First-principles data

PBEsol gives D019 InNi3 (+3% biaxial strain in the (11-20) plane) a lowest optical phonon frequency at Γ (imaginary shown as negative) of 84.83 1/cm.